Computed values

Within DFT-PBEsol, orthorhombic Ni5AuSn2 (Amm2) is found to have a K0 of 180 GPa. Within rev-vdW-DF2, orthorhombic W2Al2S5O3 (Imm2) is found to have a computed band gap Eg of 0.00 eV. rhombohedral AlB3As4 (R3m) (at 4 GPa) was studied in DFT (LDA), where its electronic DOS in a window of about ±0.2 eV centered on the Fermi energy equals 0.095 states/eV per atom. monoclinic YAgTe2 (P2/m) was studied in DFT-r2SCAN, where its ⟨dNN⟩ (Te site, 5-fold coordination) equals 2.991 Å.